Task: estimate the DFT (PBEsol) result for H$_{i}$ diffusion in low quartz (SiO$_2$) (path: the lowest for long-range travel along one line, charge +1) (remark: not checked against measurements).
Answer: lowest principal value of the saddle's elastic dipole less the ground state's orientation average (positive if it expands the crystal) -6.8 eV, middle principal value of the saddle's elastic dipole less the ground state's orientation average (positive if it expands the crystal) 2.6 eV and highest principal value of the saddle's elastic dipole less the ground state's orientation average (positive if it expands the crystal) 5.8 eV

Q: What does DFT (PBEsol) give for Mg-vacancy-assisted migration of Mg-site Na in magnesium oxide MgO (path: the lowest for long-range travel, charge -3) (remark: the pair may not be bound; a rival form or path lies close; not checked against measurements)?
A: The lowest principal value of the saddle's elastic dipole less the ground state's orientation average (positive if it expands the crystal) is -1.8 eV, the middle principal value of the saddle's elastic dipole less the ground state's orientation average (positive if it expands the crystal) is -1.7 eV and the highest principal value of the saddle's elastic dipole less the ground state's orientation average (positive if it expands the crystal) is 15.0 eV.

Q: What does hybrid DFT (HSE06) give for O-vacancy-assisted migration of O-site N in rutile SnO$_2$ (P4$_2$/mnm) (path: the lowest for long-range travel along one line, charge +1) (remark: a rival form or path lies close; not checked against measurements)?
A: The lowest principal value of the saddle's elastic dipole less the ground state's orientation average (positive if it expands the crystal) is -11.3 eV, the middle principal value of the saddle's elastic dipole less the ground state's orientation average (positive if it expands the crystal) is 1.6 eV and the highest principal value of the saddle's elastic dipole less the ground state's orientation average (positive if it expands the crystal) is 5.6 eV.

Task: estimate the DFT (r2SCAN) result for Al$_{i}$ diffusion in argutite (GeO$_2$) (path: the lowest for long-range travel along one line, charge +3) (remark: not checked against measurements).
Answer: lowest principal value of the saddle's elastic dipole less the ground state's orientation average (positive if it expands the crystal) 2.8 eV, middle principal value of the saddle's elastic dipole less the ground state's orientation average (positive if it expands the crystal) 2.8 eV and highest principal value of the saddle's elastic dipole less the ground state's orientation average (positive if it expands the crystal) 2.9 eV